Pb (111)/B-terminated W₂B (001) by r²SCAN+rVV10 -> work of separation 1.38 J/m², work of adhesion (at most twice the metal's surface energy) 0.93 J/m², contact angle 0 degrees, spacing 2.14 Å
GaN channel with an a-Ga₀.₇Y₀.₃O₁.₅ dielectric by dielectric-dependent PBE0 (remark: a learned potential made the glass) -> computed insulator gap 5.210 eV